First-principles data

compound	symmetry	system	functional	remark	result
V$_{2}$MoCr	Fm$\bar{3}$m	-	HSE06	-	density of electronic states g(E) within roughly 0.2 eV on either side of the Fermi level 0.650 states/eV per atom; average v$_{F}$ 6.310 10⁵ m/s
TaRh	P4/nmm	-	PBEsol	-	density of electronic states g(E) within roughly 0.2 eV on either side of the Fermi level 0.871 states/eV per atom; average v$_{F}$ 3.866 10⁵ m/s
gray tin (tin)	-	(110)-plane biaxial strain: +1%, cell clamped out of plane	PBEsol	-	density of electronic states g(E) within roughly 0.2 eV on either side of the Fermi level 0.081 states/eV per atom; strain energy E$_{s}$ 2.047 meV/atom; mean in-plane normal stress in the tension-positive convention 0.923 GPa
K$_{2}$RuClBr$_{5}$	I4mm	-	PBEsol+SOC	-	density of electronic states g(E) within roughly 0.2 eV on either side of the Fermi level 0.543 states/eV per atom; maximum spin magnetic moment on a single atom 1.329 Bohr magnetons; maximum absolute site-resolved orbital moment m$_{orb}$ 0.203 Bohr magnetons
copper germanium sulfide	Imm2	-	vdW-DF	-	density of electronic states g(E) within roughly 0.2 eV on either side of the Fermi level 0.071 states/eV per atom
Zr$_{2}$NbMoC$_{3}$	R3m	fixed Ta$_{2}$NbMoC$_{3}$ cell	LDA	-	density of electronic states g(E) within roughly 0.2 eV on either side of the Fermi level 0.437 states/eV per atom
Ta$_{4}$WCr	P4/mmm	-	PBEsol	-	density of electronic states g(E) within roughly 0.2 eV on either side of the Fermi level 1.055 states/eV per atom; Hill-averaged shear modulus G$_{H}$ 49.84 GPa; VRH-averaged elastic modulus E 139.4 GPa; C$_{11}$ 347.2 GPa; C$_{12}$ 172.9 GPa; C$_{13}$ 173.9 GPa
La2NiP2	I4/mmm	-1.5% biaxial strain in the (100) plane	r2SCAN-L	-	density of electronic states g(E) within roughly 0.2 eV on either side of the Fermi level 0.280 states/eV per atom; strain energy E$_{s}$ 5.704 meV/atom; mean in-plane normal stress in the tension-positive convention -2.122 GPa
hcp iridium	P6$_{3}$/mmc	ε$_{biax}$ = +2.4% in the (11$\bar{2}$0) plane	PBEsol	-	density of electronic states g(E) within roughly 0.2 eV on either side of the Fermi level 1.224 states/eV per atom; average v$_{F}$ 5.213 10⁵ m/s; strain energy E$_{s}$ 35.41 meV/atom; mean in-plane normal stress in the tension-positive convention 16.16 GPa
γ-MoC	P-6m2	+3% biaxial strain in the (10-10) plane	r2SCAN	-	density of electronic states g(E) within roughly 0.2 eV on either side of the Fermi level 0.209 states/eV per atom; average v$_{F}$ 5.371 10⁵ m/s; strain energy E$_{s}$ 44.05 meV/atom; mean in-plane normal stress in the tension-positive convention 21.70 GPa
Sr2PtZn	P4/mmm	-	r2SCAN	-	density of electronic states g(E) within roughly 0.2 eV on either side of the Fermi level 0.533 states/eV per atom; direction-averaged Drude plasma frequency 5.018 eV; ab-plane unscreened plasma frequency 4.867 eV; c-axis Drude plasma frequency 5.308 eV; (ρλ)_avg over directions 14.79 10⁻¹⁶ Ω m²; basal-plane resistivity scaling figure of merit (ρ$_{0λ}$) 15.18 10⁻¹⁶ Ω m²
WRh	Pmma	ε$_{biax}$ = +1.2% in the (010) plane	MN15-L	-	density of electronic states g(E) within roughly 0.2 eV on either side of the Fermi level 0.734 states/eV per atom; average v$_{F}$ 5.371 10⁵ m/s
WSi$_{2}$C$_{3}$	Imm2	uniaxially strained by +0.75% along [001]	r2SCAN	-	density of electronic states g(E) within roughly 0.2 eV on either side of the Fermi level 0.368 states/eV per atom; strain energy E$_{s}$ 0.519 meV/atom; uniaxial stress (+ tensile, − compressive) 1.878 GPa
Mo$_{8}$NbW	P$\bar{1}$	-	PBEsol	-	density of electronic states g(E) within roughly 0.2 eV on either side of the Fermi level 0.541 states/eV per atom; Hill-averaged shear modulus G$_{H}$ 123.5 GPa; VRH-averaged elastic modulus E 322.4 GPa; Voigt-Reuss-Hill Poisson ratio ν$_{VRH}$ 0.305; polycrystalline longitudinal sound velocity 6.282 km s⁻¹; shear sound speed (polycrystalline) 3.329 km s⁻¹
NbCoMo4	Cmmm	-	PBEsol	-	density of electronic states g(E) within roughly 0.2 eV on either side of the Fermi level 1.035 states/eV per atom; spin polarization P close to the Fermi level 9.32 %; Hill-averaged shear modulus G$_{H}$ 91.71 GPa; VRH-averaged elastic modulus E 244.0 GPa; maximum spin magnetic moment on a single atom 1.338 Bohr magnetons; Voigt-Reuss-Hill Poisson ratio ν$_{VRH}$ 0.330
AuAl	P$\bar{6}$m2	-	HSE06	-	density of electronic states g(E) within roughly 0.2 eV on either side of the Fermi level 0.241 states/eV per atom; average v$_{F}$ 13.52 10⁵ m/s
ScCdNi$_{4}$	F$\bar{4}$3m	[001] axis strained by +2%, remaining dimensions unchanged	PBEsol	-	density of electronic states g(E) within roughly 0.2 eV on either side of the Fermi level 0.710 states/eV per atom; strain energy E$_{s}$ 3.928 meV/atom; uniaxial stress (+ tensile, − compressive) 4.710 GPa
V$_{3}$S$_{2}$	I4/mmm	fixed Ta$_{3}$S$_{2}$ cell	rev-vdW-DF2	-	density of electronic states g(E) within roughly 0.2 eV on either side of the Fermi level 0.916 states/eV per atom
titanium arsenide	P6$_{3}$/mmc	pressurized to 2.5 GPa	PBEsol	-	density of electronic states g(E) within roughly 0.2 eV on either side of the Fermi level 0.406 states/eV per atom
PtAsTe	Pmn21	-	vdW-DF-cx	-	density of electronic states g(E) within roughly 0.2 eV on either side of the Fermi level 0.504 states/eV per atom
W$_{3}$In	Pm$\bar{3}$n	-	HSE06	-	density of electronic states g(E) within roughly 0.2 eV on either side of the Fermi level 0.354 states/eV per atom; Hill-averaged shear modulus G$_{H}$ 120.6 GPa; VRH-averaged elastic modulus E 313.4 GPa; C$_{11}$ 510.2 GPa; C$_{12}$ 135.4 GPa; C$_{44}$ 89.09 GPa
V$_{7}$Al	Cmmm	-	PBEsol	-	density of electronic states g(E) within roughly 0.2 eV on either side of the Fermi level 1.255 states/eV per atom; Hill-averaged shear modulus G$_{H}$ 41.76 GPa; VRH-averaged elastic modulus E 116.4 GPa; Voigt-Reuss-Hill Poisson ratio ν$_{VRH}$ 0.394; polycrystalline longitudinal sound velocity 6.271 km s⁻¹; shear sound speed (polycrystalline) 2.627 km s⁻¹
HfZrIn	P4/nmm	-	r2SCAN+SOC	-	density of electronic states g(E) within roughly 0.2 eV on either side of the Fermi level 0.833 states/eV per atom
Sr$_{2}$ZnGe$_{3}$	Cm	-	r2SCAN	doubtful: it relaxed to a cell whose proportions differ from the given one's by over 8%	density of electronic states g(E) within roughly 0.2 eV on either side of the Fermi level 0.168 states/eV per atom
C49 hafnium digermanide	-	ε$_{biax}$ = -4.5% in the (010) plane	LDA	-	density of electronic states g(E) within roughly 0.2 eV on either side of the Fermi level 0.295 states/eV per atom; strain energy E$_{s}$ 63.64 meV/atom; mean in-plane normal stress in the tension-positive convention -14.32 GPa
ZnPd2Cu	Fm-3m	+1.6% biaxial strain in the (110) plane, other dimensions held	LDA	-	density of electronic states g(E) within roughly 0.2 eV on either side of the Fermi level 0.179 states/eV per atom; average v$_{F}$ 9.299 10⁵ m/s
VRu3	P63/mmc	-	r2SCAN	-	density of electronic states g(E) within roughly 0.2 eV on either side of the Fermi level 1.329 states/eV per atom
NbNi$_{2}$	Immm	-	LDA	-	density of electronic states g(E) within roughly 0.2 eV on either side of the Fermi level 0.736 states/eV per atom; average v$_{F}$ 3.592 10⁵ m/s
W$_{3}$As$_{4}$	I4/mmm	-	PBEsol	-	density of electronic states g(E) within roughly 0.2 eV on either side of the Fermi level 0.556 states/eV per atom
TiNb$_{5}$	Cmmm	pressurized to 7.5 GPa	HSE06	-	density of electronic states g(E) within roughly 0.2 eV on either side of the Fermi level 1.068 states/eV per atom
Sr$_{2}$CdSi	Amm2	fixed Sr$_{2}$InSi cell	HSEsol	-	density of electronic states g(E) within roughly 0.2 eV on either side of the Fermi level 0.479 states/eV per atom; average v$_{F}$ 2.894 10⁵ m/s
HfZrSiP	R3m	fixed HfZrAsP cell	PBEsol	-	density of electronic states g(E) within roughly 0.2 eV on either side of the Fermi level 0.703 states/eV per atom; average v$_{F}$ 2.962 10⁵ m/s; direction-averaged Drude plasma frequency 3.230 eV; ab-plane unscreened plasma frequency 3.076 eV; c-axis Drude plasma frequency 3.516 eV; (ρλ)_avg over directions 15.76 10⁻¹⁶ Ω m²